{"compound": "tetragonal HfCuAl₂", "space_group": "P4/mmm", "method": "r²SCAN", "volume [Å³ per atom]": 16}